Computed values

[r²SCAN+U] iron(IV) fluoride in C2/c: modulus of rigidity (G) = 11 GPa, Young's modulus = 28 GPa
[r²SCAN] Na2ZnSn4Ge in Cc: modulus of rigidity (G) = 26 GPa, Young's modulus = 64 GPa
[r²SCAN] RaPb2 in P-3m1: modulus of rigidity (G) = 16 GPa, Young's modulus = 41 GPa
[r²SCAN] Na2NiTiO4 in P2/m: modulus of rigidity (G) = 80 GPa, Young's modulus = 198 GPa